- YGaO3 in R3c: r2SCAN meta-GGA (remark: doubtful: it includes the strain energy of another functional's geometry) energy of mixing ΔE_mix (reference states: Y2O3 and Ga2O3, both in space group R-3c) 0.157 meV/atom